First-principles data

| Compound | Method | Radiative recombination rate constant B [10⁻¹⁰ cm³/s] |
|---|---|---|
| GaSb under +2% strain | golden rule on k·p from HSE with spin-orbit coupling, exact exchange interpolated by composition | 2.40 |